monoclinic FeNi2Te4 in C2/m | r2SCAN | lowest zone-centre optic mode frequency (negative when imaginary): 60.08 cm^-1
orthorhombic W4Si3Ge5 in Imm2 | PBEsol | formation energy: -0.17 eV/atom
rhombohedral Mg4HgSTe4 in R3m | rVV10 | average electron effective mass: 0.10 mₑ
orthorhombic Bi2O2S in Pnnm, at 12 GPa | PBEsol | cell volume per atom: 15.7 A^3/atom
BaNbCuAs2 in I-4m2 | PBEsol | intrinsic resistivity at 300 K: 112.3 μΩ cm
tetragonal KAlGeO4 in I-4, on the lattice of KAlSiO4 | SOGGA11 | lowest zone-centre optic mode frequency (negative when imaginary): 95.83 cm^-1
Sc2GaAl3 in R-3m | PBEsol | mean density of states in a window of roughly ±0.2 eV centred on E_F: 0.574 states/eV per atom | arithmetic mean of the Voigt and Reuss shear moduli: 73.17 GPa | VRH Young's modulus: 173.9 GPa | elastic tensor component C11: 190.2 GPa | elastic tensor component C12: 43.15 GPa | elastic tensor component C13: 45.34 GPa
monoclinic Sc3Co6In2Ga in C2/m | BEEF-vdW | cell volume per atom: 14.6 A^3/atom
tetragonal YPdZnGa2 in I-4m2 | PBEsol | bulk modulus B: 104 GPa
tetragonal TiNiSi in P4/nmm, on the lattice of ZrNiSi | PBEsol | e-ph resistivity at 300 K (I ∥ ab): 40.48 μΩ cm | phonon resistivity ρ_ph parallel to c at T = 300 K: 73.56 μΩ cm | λ_ep: 0.257 | electron MFP at 300 K: 5.105 nm
orthorhombic MnFeCoSn in Pmmm, on the lattice of MnCoRuSn | PBEsol+SOC | mean density of states in a window of roughly ±0.2 eV centred on E_F: 1.288 states/eV per atom | highest spin magnetic moment among all atomic sites: 3.002 μB | magnitude of the largest atomic orbital magnetic moment: 0.043 μB
HfS2 in C2/m | TASK | calculated bandgap: 1.95 eV [experiment: HfS2 (P-3m1): band gap 1.96 eV]
Ta4ZrNb in P2/m | PBEsol | mass density: 13.76 g cm⁻³ | average distance from each atom to its closest neighbor: 2.842 Å | avg. distance from Nb to its 8 NNs: 2.906 Å | avg. distance from Zr to its 8 NNs: 2.906 Å
In2Ga2As3Sb in Amm2, on the lattice of In2Ga2P3Sb | r2SCAN (remark: without LO-TO splitting) | ω_max(Γ): 263 cm^-1
orthorhombic TaIrSi2 in Pmc2_1 | PBEsol | intrinsic resistivity at 300 K: 91.0 μΩ cm
MgCdZn3S5 in R3m | HSE06 | calculated E_g^dir: 2.882 eV
orthorhombic SnCdSeTe in Pmn2_1 | rVV10 | lowest zone-centre optic mode frequency (negative when imaginary): 15.31 cm^-1
orthorhombic Ca2Ag2Al in Immm | HISS | mean density of states in a window of roughly ±0.2 eV centred on E_F: 0.363 states/eV per atom
rhombohedral LaPt4Al3 in R-3m, +0.75% biaxial strain in the (11-20) plane | rev-vdW-DF2 | mean density of states in a window of roughly ±0.2 eV centred on E_F: 0.277 states/eV per atom
rhombohedral MgGeN2 in R3m | PET-OMat-S (machine-learned potential) | bulk modulus B: 125 GPa
monoclinic Zn3HgSe2STe in Pm | r²SCAN+D4 | hole effective mass (harmonic mean over directions): 0.233 mₑ
hexagonal Ni6CoSb in P-6m2 | HSE06 | formation energy: -0.10 eV/atom
trigonal In7Sn2 in P-31m, -0.8% biaxial strain in the (11-20) plane | PBEsol | strain energy: 0.686 meV per atom | mean in-plane normal stress in the tension-positive convention: -0.631 GPa
Au2AgIn2Sn in P-4m2 | LDA | calculated bandgap: 0.00 eV